Calculated properties

DFT-r2SCAN gives V5Ti5Si6 [Amm2] a total magnetic moment per atom of 0.00 μ_B/atom.
DFT-r2SCAN gives Zn2PtPd [P4/mmm] a ρλ along the worst axis of 17.0 ×10⁻¹⁶ Ω m².